Simulation summary

formula; symmetry; system; functional; remark; trace of the relaxation volume tensor for q = -4, E_F at the VBM [Å3]; trace of the relaxation volume tensor for q = -4, E_F at the CBM [Å3]
cubic O3Y2; Ia-3; Be-vacancy pair (Be(Y)–V(Y)), at the lowest point of the migration energy curve; PBEsol; "the pair may not be bound; a rival form or path lies close; not checked against measurements"; 9.1; -7.3